First-principles data

1. Mg6Se5S in No. 12, Al dopant on a Mg site, Wyck. 4i, x/a = 0.26, y/b = 0, z/c = 0.75: r²SCAN with HSE06 band edges unpaired electrons (charge +1) 0.00, unpaired electrons (charge 0) 1, unpaired electrons (charge -1) 0.00
2. NbVO5 in No. 129, (102) facet, O (out of VO3) termination above O, a half layer of O, Nb, VO3, O, VO2 (out of VO3) and Nb: DFT-r2SCAN tensile surface stress averaged over directions 1.0 N/m
3. Mg2TeSe in I-42d, Te on Se's site: r²SCAN+rVV10 with HSE06 band edges transition level above valence band (+1/0) 0.22 eV, transition level below conduction band (+1/0) 3.05 eV
4. Ba2CaAl2P4 in No. 12, Li dopant on a Ca site: DFT-HSE06 transition level above valence band (+1/-1) 0.26 eV, transition level below conduction band (+1/-1) 0.76 eV
5. RbEr2Cu3S5 in No. 63, (001) facet, S termination above Er, from the bulk band edges: DFT-r2SCAN (remark: 4f levels left out) electron affinity 2.62 eV
6. Ba2Yb(BO3)2Cl in No. 11, (101) facet, Cl termination above 2 O: DFT-r2SCAN surface energy 0.54 J/m2
7. Pr5GeSi2 in I4/mcm, (001) surface, ending in half a plane of Ge over 2 Pr: DFT-r2SCAN surface energy 0.87 J/m2
8. chalcopyrite BeSiAs2 in No. 122, Cr dopant on a Be site: DFT-HSE06 transition level above valence band (+1/0) 0.32 eV, transition level below conduction band (+1/0) 1.34 eV, transition level above valence band (0/-1) 1.27 eV, transition level below conduction band (0/-1) 0.39 eV
9. La6Sb5Te in No. 12, (10-1) facet, La6Sb5Te termination above La6Sb5Te: r²SCAN+rVV10 tensile surface stress averaged over directions 0.9 N/m
10. Te2SO7 in No. 31, (010) facet, a half layer of O termination above S, 2 O, a half layer of O and 2 Te: r²SCAN+rVV10 outer atoms move out from slab middle (O) -0.22 Å
11. MnSO4 in Cmcm, (110) surface, ending in half a plane of Mn over O, from the bulk band edges: DFT-HSE06 ionization energy 7.24 eV
12. NaCl-type CdS, F dopant on a S site, in the growth environment that most promotes this defect: r²SCAN with HSE06 band edges formation energy with Fermi level at valence band top (charge +1) -1.16 eV, formation energy with Fermi level at valence band top (charge 0) 0.07 eV
13. La2NiSb in No. 62, (001) facet, La termination above Sb: r²SCAN+rVV10 outer atoms move out from slab middle (La) -0.09 Å
14. ZnInGeAs3 in No. 8, Ge-on-In antisite defect, in the growth environment that most promotes this defect: r²SCAN+rVV10 with HSE06 band edges formation energy with Fermi level at valence band top (charge +1) -0.05 eV, formation energy with Fermi level at valence band top (charge 0) 0.25 eV
15. BaPdPtSn2 in No. 129, (100) facet, BaPdPtSn2 termination above BaPdPtSn2: DFT-r2SCAN outer atoms move out from slab middle (Ba) 0.02 Å, outer atoms move out from slab middle (Pd) -0.30 Å, outer atoms move out from slab middle (Pt) -0.19 Å
16. La3CuO2S3 in No. 62, F dopant on an O site, 4c site (0.43, 0.25, 0.49): DFT-HSE06 transition level above valence band (+1/0) 1.80 eV, transition level below conduction band (+1/0) 0.03 eV